Simulation summary

Formula	Space group	Case	Method	Result
tetragonal CuZr2Sb3	P-4m2	-	GGA-PBEsol	lowest optical phonon at the zone centre (negative if imaginary) 69.15 cm⁻¹
Mo3W	Pm-3n	on the lattice of Ta3W	HSE	theoretical band gap 0.0 eV